KAg3F6 (Cmmm) by r2SCAN → density of states within about 0.4 eV of the Fermi energy 0.406 states/eV per atom
Y2RhGa3 (P63/mmc), (10-10) surface, 9.4 Å film by vdW-DF-C09 → calculated energy gap 0.00 eV
Cd5HgSe6 (P31m) by HSE12 → calculated largest spacing between adjacent energy levels near the Fermi level 1.731 eV, calculated HOMO-LUMO energy gap ΔEHL 1.731 eV
γ-AlTi by WC → density of states within about 0.4 eV of the Fermi energy 0.898 states/eV per atom
AlAu3Ga2 (Pmmn), (001) face, slab thickness = 10.5 Å by PBEsol → vacuum work function 4.25 eV
HfPb2Pt5 (I4/mmm) by PET-OMat-S (machine-learned potential) → elastic-constant Debye temperature TD 178.5 K
stannite-type Cu2GeS4Zn, point defect Ti_{Zn}, sublattice concentration 1/5 by r2SCAN → unit-cell parameter a 5.315 Å, c-axis lattice parameter 10.58 Å, average nearest-neighbor distance at the 4-coordinate dopant site 2.327 Å, ΔV_atom/V_atom 0.861 %
NbV2 (Fd-3m), point defect Nb_{V}[0], supercell size: 24 atoms, chemical potential limit: Nb-rich by r2SCAN → E_f 0.26 eV
LaPd (P2_1/m) by vdW-DF-C09 → volume 24.5 Å³ per atom
Cd5HgMgTe7 (P1) by HSE06 → unit-cell parameter a 4.640 Å, b lattice parameter 10.34 Å, c-axis lattice parameter 11.34 Å
ordered Cd0.75Zn0.25S (R3m) by HISS → calculated energy gap 2.70 eV
InRh2Y3 (P4/mmm) by PET-MAD-S 1.6 (machine-learned potential) (remark: without LO-TO splitting) → highest Γ-point phonon frequency 190 1/cm
Hf2NbCN2 (I4mm), (100) surface, 9.5 Å film by HSE06 (remark: doubtful: it includes the strain energy of another functional's geometry) → surface energy 3.01 J/m^2
CaMg5Se6 (C2/m) by N12 → direction-averaged hole mass mh (harmonic mean) 0.352 m_e
BaPtZnIn (R3m), (11-20) surface, 6.7 Å film by HISS+SOC → calculated energy gap 0.00 eV
ordered Cd0.5Zn0.5O (Pna2_1), (100) face, slab thickness = 8.8 Å by vdW-DF-cx (remark: doubtful: it includes the strain energy of another functional's geometry) → surface energy 1.14 J/m^2
Mg3Rh2Zn4 (C2/m), (100) face, slab thickness = 4.2 Å by HSE06 → calculated energy gap 0.00 eV
GaHgSbTe (R3m) by HSE06 → calculated minimum direct energy gap 0.152 eV
RuPt4 (I4/m), neutral Pt vacancy, 30-atom cell by r2SCAN+SOC → density of states within about 0.4 eV of the Fermi energy 1.215 states/eV per atom
Fe2AlGe (Pm-3m), Pb substituting for Ge (site 1 of 2), 1 in 8 by PBEsol → density of states within about 0.4 eV of the Fermi energy 0.918 states/eV per atom, spin polarization ratio near the Fermi energy -15.71 %, total spin magnetic moment of the cell 2.178 μB, max. atomic spin moment ms 0.187 μB
Hf3S2Se6Zr (Pm), sheet, 2 layers thick by HISS → calculated minimum direct energy gap 1.635 eV, direction-averaged hole mass mh (harmonic mean) 0.213 m_e
Ga2GeO6Zn (P-3m1), point defect V_{O}[0] (next to 3 Ga), 40-atom cell, μi = μi(pure element) by PBEsol → E_f 4.15 eV
N4TiV2Zr (R3m) by HSEsol → density of states within about 0.4 eV of the Fermi energy 0.394 states/eV per atom
AlSb (F-43m), B substituting for Al, 1 in 27 by PBEsol → substitutional energy 1.95 eV